Computed values

compound, symmetry, system, method, remark, result
diamond-cubic Ge, Fd-3m, "Sb on Ge's site next to a vacancy of Ge, at the measured lattice, charge -1, spin 1, about C3v symmetry, nucleus: Ge with 4 Ge at 2.45 to 2.48 Å, 4.26 Å from the atom with the most spin, mean of 6 alike", hybrid DFT (HSE06), the ground state is unsure; probably depends on the cell's size; the isotropic part lacks core polarization, principal ⁷³Ge hyperfine value (smallest in size) -1.79 MHz; principal ⁷³Ge hyperfine value (middle in size) -1.90 MHz; principal ⁷³Ge hyperfine value (largest in size) -5.19 MHz
"hydroxylated monoclinic HfO2(-111), with 2.3 terminal OH and 2.3 bridging OH per nm²", -, "reaction O-H* + Cu(acac)2 → O-Cu(acac)* + Hacac (first ligand exchange), 1.31 nm² cell", r2SCAN+rVV10, this method missed its lab check on barriers; a higher saddle may lie on the way; a lower path may exist; crowded by its periodic images, activation barrier (from the adsorbed state) 1.21 eV; transition-state energy (relative to the separated reactants) -1.25 eV; reverse barrier (from the adsorbed products) 0.12 eV
"diamond(111), with one H on each top C atom, after replacing 1.1 H per nm² by F", -, "reaction H(surface) + HF(g) → F(surface) + H2(g), 0.88 nm² cell", rev-vdW-DF2//r2SCAN+rVV10, r2SCAN+rVV10 missed its lab check on metals, mean reaction energy (from zero up to this coverage) 0.62 eV
single Ge adatom on clean AlN(10-10), -, -, HSE06+D3(BJ)//r2SCAN+rVV10, not checked against measurements, adsorption energy from the free atom (negative if bound) -3.008 eV
luzonite-type AlGa3As4, -, "substitutional Nb on the Ga site (Nb(Ga)), an ordered alloy", DD-RSH-CAM, -, emission width at 300 K (electron capture at charge +1) 0.21 eV
Cd-doped 3C-SiC (F-43m) with 3.12% of the Si sites substituted (1.5×10²¹ cm⁻³), -, "periodic array of neutral dopants, at the undoped r2SCAN lattice, no spin-orbit coupling", LAK on r2SCAN geometries, not checked against measurements; one dopant per cell can't show mixed charge states, number of free carriers per dopant in the host's bands 0.00
the reaction Al(acac)(CH3)2* → Al(acac)(CH3)* + CH3* on Ru(10-11), -, acac: acetylacetonate, RPBE//rev-vdW-DF2, this method puts whole depositions too far uphill, reaction energy (each species adsorbed separately) -0.65 eV
gas-phase TiF4 + Ga(CH3)3 ligand-exchange product complex before dissociation into Ti(CH3)F3 and Ga(CH3)2F, -, singlet, r2SCAN-D4//ωB97X-D3(BJ), not checked against measurements, enthalpy at 298 K relative to the separated reactants -50.2 kJ/mol
amorphous Ga-Zn oxide (Ga:Zn = 2:1), -, "O atom (bonded to 2 Ga and 1 Zn at 1.85 to 2.00 Å), defect-free, quenched sample 3", r2SCAN with semicore states, such values missed their lab check; a learned potential made the glass, quadrupole coupling C_Q of ¹⁷O 5.23 MHz
"In-Ga-Zn oxide (amorphous, 1:1:2 metal atomic ratio)", -, "Zn atom (bonded to 4 O; 3.62 Å from the defect) at an O vacancy (charge +2; the missing O was bonded to 1 Ga and 3 Zn; nearest metals Zn at 1.7 Å, Zn at 2.4 Å, Ga at 2.4 Å, Zn at 3.0 Å and Ga at 3.3 Å)", DFT (r2SCAN), such values missed their lab check; a learned potential made the glass; includes a lasting rearrangement of the glass, quadrupole coupling C_Q of ⁶⁷Zn 22.2 MHz; field-gradient asymmetry η 0.48
reaction of MoO2F2 with H2O2 to form MoO2(OOH)F and HF in the gas phase, -, -, transition-state theory with Eckart tunneling on ωB97M-V//ωB97X-D3(BJ), this method missed its lab check on rates, "log10 of the reaction probability per collision (100 °C, high-pressure limit) -9.2; log10 of the reaction probability per collision (200 °C, high-pressure limit) -8.4; log10 of the reaction probability per collision (300 °C, high-pressure limit) -7.9; log10 of the reaction probability per collision (400 °C, high-pressure limit) -7.5"
loss of one H from adsorbed AlH3(N(CH3)3) to adsorbed AlH2(N(CH3)3) plus adsorbed H on the Mo(110) surface precovered with 5.3 I per nm², -, 1.12 nm² cell, rev-vdW-DF2, -, Al-H distance in the transition state (breaking bond) 2.13 Å; magnitude of the transition state's imaginary frequency (rigid slab) 575 cm-1; net Bader charge on the adsorbate in the transition state 0.10 e; zero-point correction to the forward barrier -0.08 eV